InMg (P-6m2, hexagonal); DFT (PBE); mass density 4.739 g/cm³; mean nearest-neighbour distance 3.128 angstrom; cell length a 3.399 angstrom; length of lattice vector c 4.873 angstrom; average distance from the Mg site to its 12 nearest neighbors 3.264 angstrom
MoSSe (P-6m2, hexagonal); PBE+D3(BJ); mass density 6.205 g/cm³; mean nearest-neighbour distance 2.464 angstrom; cell length a 3.211 angstrom; length of lattice vector c 12.41 angstrom; average distance from the Mo site to its 6 nearest neighbors 2.464 angstrom
copper monoxide (P42/mmc, tetragonal), (001)-plane biaxial strain: +1.5%, cell clamped out of plane; DFT (PBEsol); electronic density of states near the Fermi level (within about 0.2 eV) 0.560 states/eV per atom; mean Fermi speed 2.960 10⁵ m/s
Cu2F6Sn (P-31m, trigonal); PBE+D3; highest spin moment of any atom 0.133 μ_B
simple cubic arsenic; RPBE; electronic density of states near the Fermi level (within about 0.2 eV) 0.425 states/eV per atom; mean Fermi speed 16.30 10⁵ m/s
MoNi (R-3m, rhombohedral); MACE-MPA-0 (machine-learned potential); formation enthalpy 0.2 eV per atom
C4MoSi3 (P3m1, trigonal); MACE-MPA-0 (machine-learned potential); volume 11 Å³ per atom
O5SiW (Pm, monoclinic); RPBE (remark: doubtful: it includes the strain energy of another functional's geometry); formation enthalpy -2.0 eV per atom